Simulation summary

LaGa₆ in I4/mmm by r2SCAN -> E_f -0.31 eV per atom
Ag₈In₈SbTe₇S₇At in P1 by HSEsol -> E_f -0.38 eV per atom
Ir₇PtBe₂Ga₆ in P4mm by r2SCAN -> E_f -0.50 eV per atom
CdTi₅Nb₆O₂₆ in P2/m by r2SCAN -> E_f -2.94 eV per atom
cadmium pyroniobate in I4̄2d by HSEsol -> E_f -2.24 eV per atom
Ba₆Fe₇O₁₆Cl in I4̄2d by r2SCAN+U+rVV10 -> E_f -2.30 eV per atom
Zr₈Ga₃C₆ in P2/m by r2SCAN -> E_f -0.90 eV per atom
Ni₄GaN in Cmmm by r2SCAN -> E_f -0.12 eV per atom
cesium nitrite in P3₁21 by r2SCAN -> E_f -0.99 eV per atom [expt.: CsNO2 (Pm-3m): formation enthalpy = -85 kcal/mol (298 K)]
W₅TcAs₁₂ in P1 by r2SCAN -> E_f -0.09 eV per atom
TiPt5Si in I4/mmm by r2SCAN -> E_f -0.87 eV per atom
tin(II) telluride in Pnma by rev-vdW-DF2 -> E_f -0.28 eV per atom [expt.: SnTe (NaCl structure (B1), Fm-3m): formation enthalpy = -61.2 kJ/mol (298 K)]